DFT results

Ge2NPO (Cc) was studied in HSE06@PBE, where its calculated bandgap energy equals 3.2 eV. Within WC, a thin film exposing the (11-20) face of Na2HCl (roughly 7 Å in thickness, corresponding to a {110} face of the cubic parent) is found to have a calculated bandgap energy of 3.4 eV. Na3SbSe3S (R3m) was studied in GW (G0W0@PBEsol), where its calculated bandgap energy equals 2.3 eV. HfNbTi2O8 (Cmm2) was studied in r2SCAN meta-GGA, where its calculated bandgap energy equals 0.0 eV. Within HSEsol, a free-standing 2D crystal of GeBiSbTe4 (R3m) (2L) is found to have a calculated bandgap energy of 0.7 eV. In experiments on bulk GeBiSbTe4 (trigonal, R-3m), the band gap is 0.2 eV. Within PBE0@PBE, Si2GeO6 (C2) is found to have a calculated bandgap energy of 7.5 eV. Within GW (G0W0@PBE), ordered Hf0.5Zr0.25Ti0.25O2 (P-42m) is found to have a calculated bandgap energy of 5.3 eV. The (001) surface of r-TiAl2 (12.0 Å thick layer) was studied in DFT-LDA, where its calculated bandgap energy equals 0.0 eV.